First-principles data

Al8C3Si3 (space group Cm, #8), +2% biaxial strain in the (001) plane; PBE; length of lattice vector a: 19.28 Å; length of lattice vector b: 3.220 Å; c-axis length: 7.429 Å; theoretical density: 2.434 g/cc; avg. NN distance rNN: 2.168 Å; shortest C–X distance (X in the first shell): 1.965 Å